DFT results

1. Nb6TaTi8 (#148): DFT-r2SCAN density of states at the Fermi level 1.21 per eV per atom
2. Rh5Zr2Si3 (#36): DFT-r2SCAN density of states at the Fermi level 0.46 per eV per atom
3. Be13Eu (#226): DFT-r2SCAN density of states at the Fermi level 0.24 per eV per atom
4. Ir2Zr3Y2 (#12): DFT-r2SCAN density of states at the Fermi level 0.97 per eV per atom
5. AuFe2MnN (#123): DFT-r2SCAN density of states at the Fermi level 0.36 per eV per atom
6. Pt3PdGe2 (#26): DFT-r2SCAN density of states at the Fermi level 0.17 per eV per atom
7. Fe6SrGe6 (#191): DFT-r2SCAN density of states at the Fermi level 0.26 per eV per atom
8. Ga2Mn3Ho3Si (#189): DFT-r2SCAN density of states at the Fermi level 0.46 per eV per atom
9. Mn2CuO4 (#74): r²SCAN+U density of states at the Fermi level 0.012 per eV per atom
10. PdCoBa2O6 (#12): r²SCAN+U density of states at the Fermi level 0.42 per eV per atom
11. Ni3YP2 (#12): DFT-r2SCAN density of states at the Fermi level 0.67 per eV per atom
12. Cu4YSrBaO8 (#38): DFT-r2SCAN density of states at the Fermi level 0.16 per eV per atom
13. ordered TaTe0.5S1.5 (#44): r²SCAN+rVV10 density of states at the Fermi level 0.62 per eV per atom
14. RhBa4O2 (#63): r²SCAN+rVV10 density of states at the Fermi level 0.41 per eV per atom
15. CoMnCaP2 (#119): DFT-r2SCAN density of states at the Fermi level 0.32 per eV per atom
16. Sn7MgBa2 (#115): DFT-r2SCAN density of states at the Fermi level 0.38 per eV per atom